{"compound": "YRhGe", "space_group": "Pnma", "method": "r²SCAN", "λ at the reflectance dip [nm]": 660, "dip reflectance [%]": 42}
{"compound": "RbBa2LaTe4", "space_group": "P2/m", "method": "r²SCAN+rVV10 shifted to the HSE06 gap", "calculated offset of the absorption onset above the band gap [eV]": 0.79, "direct absorption onset at α = 10 μm⁻¹ [eV]": 2.58, "589 nm absorption coefficient due to k-conserving transitions [per μm]": 0.13, "ideal solar cell efficiency for a 0.5 μm thick absorber with direct absorption only [%]": 11.2}
{"compound": "Fr3Sb", "space_group": "P63/mmc", "method": "r²SCAN+rVV10", "volume-normalised absorption cross-section of a small spherical particle in water over 400–700 nm [μm²/μm³]": 17, "volume-normalised absorption cross-section of a small spherical particle in water over 700–1350 nm [μm²/μm³]": 4.9}
{"compound": "PdPt6In", "space_group": "P4/mmm", "method": "r²SCAN", "mean atoms-in-molecules (AIM) charge on Pd [e]": 0.17, "mean atoms-in-molecules (AIM) charge on Pt [e]": -0.22, "mean atoms-in-molecules (AIM) charge on In [e]": 1.17}
{"compound": "Ni3Pt4Cu", "space_group": "Pmma", "method": "r²SCAN", "plasma energy ħω_p [eV]": 4.92, "Fermi-surface rms average of vF [×10⁵ m/s]": 3.71, "ρ0λ product [×10⁻¹⁶ Ω m²]": 9.87, "smallest intraband plasma frequency [eV]": 4.63, "Drude plasma energy (maximum over directions) [eV]": 5.37, "resistivity–mean free path product along the best axis [×10⁻¹⁶ Ω m²]": 8.20}
{"compound": "Ba3SrS4", "space_group": "Cmmm", "method": "r²SCAN+rVV10", "elastic constant C11 [GPa]": 84.0, "elastic constant C12 [GPa]": 17.4, "elastic constant C13 [GPa]": 43.4, "elastic constant C22 [GPa]": 110, "elastic constant C23 [GPa]": 17.5, "elastic constant C33 [GPa]": 83.1}
{"compound": "La4Cu5Sb8", "space_group": "P4mm", "method": "r²SCAN", "atomic volume [Å³/atom]": 24}
{"compound": "Na4MnGe2Se6", "space_group": "C2", "method": "r²SCAN", "net magnetic moment μ [μB/atom]": 0.0}
{"compound": "LaFeP2", "space_group": "P4/nmm", "method": "r²SCAN", "max. atomic-sphere spin moment ms [Bohr magnetons]": 2.39}
{"compound": "BaAgAu2Ga2", "space_group": "P-3m1", "method": "r²SCAN", "reflectivity at 450 nm [%]": 49, "reflectivity at 550 nm [%]": 52, "reflectivity at 633 nm [%]": 66, "reflectivity at 650 nm [%]": 68}
{"compound": "Pd2Ag2Au7", "space_group": "Immm", "method": "r²SCAN", "ε2^inter(3 eV)": 9.3, "ε2^inter(5 eV)": 4.9}
{"compound": "C13H9N4S3", "space_group": "P-1", "method": "r²SCAN+rVV10", "average Bader volume of C [Å³]": 9.2, "average Bader volume of H [Å³]": 6.5, "average Bader volume of N [Å³]": 14.1, "average Bader volume of S [Å³]": 23.6}
{"compound": "V15Cr", "space_group": "Cmmm", "method": "r²SCAN", "average Bader volume of V [Å³]": 13.1, "average Bader volume of Cr [Å³]": 14.7}
{"compound": "Mg8In5Sn", "space_group": "I-4", "method": "r²SCAN", "unscreened intraband plasma energy [eV]": 4.60, "minimum unscreened plasma energy over polarizations [eV]": 4.44, "lowest plasmon frequency [eV]": 11.54, "localized surface plasmon resonance quality factor −ε1/ε2 at 633 nm": 1.4, "solar absorptance of an opaque sample [%]": 18, "visible light transmittance of a 10 nm film [%]": 16}
{"compound": "Ti5TaOs4", "space_group": "P4/mmm", "method": "r²SCAN", "⟨ε2^inter⟩ (800–2500 nm)": 24}
{"compound": "Li4FeNbPo2O12", "space_group": "P1", "method": "r²SCAN", "number of 2p electrons per oxygen atom in filled states": 5.0, "occupied O 2p band center relative to the valence band maximum [eV]": -2.62}
{"compound": "Ba2Sr3Ge4", "space_group": "P21/c", "method": "r²SCAN", "spontaneous magnetization [T]": 0.064, "spin polarisation P(EF) [%]": -21}
{"compound": "Ag4ZnAl", "space_group": "Cmmm", "method": "r²SCAN", "compression modulus [GPa]": 108}
{"compound": "Ce2AmO6", "space_group": "P-3m1", "method": "r²SCAN", "CIE L*": 52, "a* coordinate in CIELAB color space": 2, "b* (CIELAB color)": -15, "C*": 15}
{"compound": "K3Ce2VS6", "space_group": "C2/m", "method": "r²SCAN+rVV10", "mean atoms-in-molecules (AIM) charge on K [e]": 0.80, "mean atoms-in-molecules (AIM) charge on Ce [e]": 1.93, "mean atoms-in-molecules (AIM) charge on V [e]": 1.41, "mean atoms-in-molecules (AIM) charge on S [e]": -1.28}
{"compound": "W3RhB3", "space_group": "Cmcm", "method": "r²SCAN", "Vzz(Rh) [×10²¹ V/m²]": -1.67, "Rh quadrupolar asymmetry parameter ηQ": 0.86}
{"compound": "Cs2VTe3", "space_group": "Cmcm", "method": "r²SCAN+rVV10", "V NQCC (absolute value) [MHz]": 9.62, "highest nuclear quadrupole resonance frequency of vanadium [MHz]": 2.06}
{"compound": "C5H3CoN8NaO2", "space_group": "C2/c", "method": "r²SCAN+rVV10 shifted to the HSE06 gap", "direct absorption onset at α = 1 μm⁻¹ [eV]": 3.17, "calculated offset of the absorption onset above the band gap [eV]": 0.00, "direct absorption onset at α = 10 μm⁻¹ [eV]": 3.71, "589 nm absorption coefficient due to k-conserving transitions [per μm]": 0.00, "ideal solar cell efficiency for a 0.5 μm thick absorber with direct absorption only [%]": 2.8}
{"compound": "LiOsF6", "space_group": "R-3", "method": "r²SCAN", "electron DOS effective mass [m_e]": 15, "effective density of states for electrons at T = 300 K [cm^-3]": 1.4e+21, "energy of the next same-spin conduction band above the lowest conduction band [eV]": 0.00, "effective mass of holes [m_e]": 9.4, "effective hole mass for density of states calculations [m_e]": 9.4, "effective valence band density of states (300 K) [cm^-3]": 7.3e+20}